Within r2SCAN (on a learned potential's structures, which DFT didn't relax again where its forces were small, with any size correction from that potential's own relaxations), Y3SbO7 (Cmcm) is found to have a Cu interstitial migration energy E<sub>m</sub> of 1.24 eV.

PtCu (P4/mmm) was studied in PBE, where its magnetization M equals 0.00 μB per atom.